## titanium trialuminide (I4/mmm, No. 139), freestanding [110]-oriented nanowire, 1.33 nm in diameter,, D0₂₂ structure, 48 atoms per repeat, Al36Ti12
r²SCAN results
bond deficit of the ideal cut normalised to the bulk bond count (r_cut = 3.24 Å): 19 %
fraction of undercoordinated atoms in the ideal bulk-cut structure: 58 %

## Pd2Si (P-62m), free-standing 0.87 nm diameter [2-1-10] nanowire, 27 atoms per repeat, as Pd18Si9
r²SCAN results
bond deficit of the ideal cut normalised to the bulk bond count (r_cut = 3.06 Å): 30 %
fraction of undercoordinated atoms in the ideal bulk-cut structure: 74 %

## nickel (Fm-3m, No. 225), freestanding [110]-oriented nanowire, 0.99 nm in diameter,, 18-atom repeat unit
PBEsol results
bond deficit of the ideal cut normalised to the bulk bond count (r_cut = 2.94 Å): 22 %
fraction of undercoordinated atoms in the ideal bulk-cut structure: 67 %

## rhodium monosilicide (Pnma, No. 62), freestanding [001]-oriented nanowire, 0.84 nm in diameter,, 26 atoms/cell, cell formula Rh13Si13
r²SCAN results
bond deficit of the ideal cut normalised to the bulk bond count (r_cut = 2.89 Å): 28 %
fraction of undercoordinated atoms in the ideal bulk-cut structure: 73 %

## ditantalum silicide (I4/mcm, No. 140), freestanding [001]-oriented nanowire, 0.64 nm in diameter,, 10 atoms/cell, cell formula Ta6Si4
r²SCAN results
bond deficit of the ideal cut normalised to the bulk bond count (r_cut = 3.16 Å): 41 %
fraction of undercoordinated atoms in the ideal bulk-cut structure: 100 %

## WC (P-6m2), free-standing 0.43 nm diameter [0001] nanowire, 4 atoms per repeat, as W2C2
r²SCAN results
bond deficit of the ideal cut normalised to the bulk bond count (r_cut = 2.64 Å): 50 %
fraction of undercoordinated atoms in the ideal bulk-cut structure: 100 %

## tantalum heminitride (P-3m1, No. 164), freestanding [0001]-oriented nanowire, 0.65 nm in diameter,, 12 atoms/cell, cell formula Ta8N4
r²SCAN results
bond deficit of the ideal cut normalised to the bulk bond count (r_cut = 2.61 Å): 33 %
fraction of undercoordinated atoms in the ideal bulk-cut structure: 75 %

## ScAl (Pm-3m, No. 221), freestanding [111]-oriented nanowire, 0.58 nm in diameter,, 8 atoms/cell, cell formula Al4Sc4
r²SCAN results
bond deficit of the ideal cut normalised to the bulk bond count (r_cut = 3.51 Å): 50 %
fraction of undercoordinated atoms in the ideal bulk-cut structure: 100 %

## tantalum disilicide (P6_222, No. 180), freestanding [2-1-10]-oriented nanowire, 0.59 nm in diameter,, 9 atoms/cell, cell formula Ta3Si6
r²SCAN results
bond deficit of the ideal cut normalised to the bulk bond count (r_cut = 3.13 Å): 40 %
fraction of undercoordinated atoms in the ideal bulk-cut structure: 100 %